Computed values

Mg-Cu-Zn compound MgCu3Zn2 (space group P6_3/mmc) by DFT-r2SCAN → volume 13.6 Å³/atom